First-principles data

We ran rev-vdW-DF2 on a BN monolayer on a polar CuBiP₂Se₆ monolayer ((√7×√7)R19° on (1×1), polar layer strained to fit, with BN on its Cu-free face and its dipole pointing away from that face) (remark: not checked against measurements; sensitive to the choice of valence shells) and found that its interlayer binding energy is 15.40 meV/Å^2 and its van der Waals gap (distance between facing atomic planes) is 3.450 angstrom.